Simulation summary

formula & space group & system & method & remark & result \\
\hline
TiMo$_{2}$ & Cmmm, No. 65 & - & optB88-vdW & - & near-Fermi-level density of states (DOS, window half-width ≈ 0.2 eV) 1.093 states/eV per atom \\
Hf$_{2}$Mo$_{3}$Pt & R-3m, No. 166 & fixed Hf$_{2}$Ta$_{3}$Pt cell & WC & - & near-Fermi-level density of states (DOS, window half-width ≈ 0.2 eV) 1.135 states/eV per atom \\
Ba$_{3}$LaC$_{4}$ & I4/mmm, No. 139 & fixed Ba$_{3}$LaO$_{4}$ cell & OFR2 & doubtful: a missing or small moment may come from starting with too little spin, or none & near-Fermi-level density of states (DOS, window half-width ≈ 0.2 eV) 0.888 states/eV per atom \\
Al$_{3}$BN$_{2}$Sb$_{2}$ & P3m1, No. 156 & - & optB86b-vdW & - & near-Fermi-level density of states (DOS, window half-width ≈ 0.2 eV) 0.188 states/eV per atom \\
Cs$_{2}$RhClBr$_{5}$ & I4mm, No. 107 & - & DFT (r2SCAN) & - & near-Fermi-level density of states (DOS, window half-width ≈ 0.2 eV) 0.778 states/eV per atom; spin polarization around the Fermi energy -80.58 %; isotropic shear modulus μ (Hill approximation) 5.16 GPa; Hill Young's modulus E$_{H}$ 13.53 GPa; C$_{11}$ 21.74 GPa; C$_{12}$ 5.24 GPa \\
SrCd$_{2}$Sn$_{2}$ & I4/mmm, No. 139 & fixed SrCd$_{2}$Ge$_{2}$ cell & DFT (LDA) & - & near-Fermi-level density of states (DOS, window half-width ≈ 0.2 eV) 0.379 states/eV per atom \\
CoNiAg$_{4}$ & P4/mmm, No. 123 & - & hybrid DFT (HSE06) & - & near-Fermi-level density of states (DOS, window half-width ≈ 0.2 eV) 0.327 states/eV per atom; spin polarization around the Fermi energy -24.80 %; maximum atom-resolved spin moment 2.454 μB \\
La$_{3}$SnO & Pm-3m, No. 221 & (001)-plane biaxial strain: +1.6% & WC & - & near-Fermi-level density of states (DOS, window half-width ≈ 0.2 eV) 1.058 states/eV per atom \\
Zr$_{5}$Zn & P-62m, No. 189 & - & r2SCAN+SOC & - & near-Fermi-level density of states (DOS, window half-width ≈ 0.2 eV) 0.847 states/eV per atom \\
cobalt monosilicide & Pnma, No. 62 & - & hybrid DFT (HSE06) & - & near-Fermi-level density of states (DOS, window half-width ≈ 0.2 eV) 0.193 states/eV per atom \\
Ni3B & R-3c & - & hybrid DFT (HSE06) & - & near-Fermi-level density of states (DOS, window half-width ≈ 0.2 eV) 0.267 states/eV per atom; isotropic shear modulus μ (Hill approximation) 52.79 GPa; Hill Young's modulus E$_{H}$ 145.9 GPa; C$_{11}$ 278.1 GPa; C$_{12}$ 194.4 GPa; C$_{13}$ 161.3 GPa \\
TaCu3 & P4/mmm & - & DFT-PBEsol & - & near-Fermi-level density of states (DOS, window half-width ≈ 0.2 eV) 0.639 states/eV per atom; average band velocity magnitude at E$_{F}$ 4.842 10⁵ m/s \\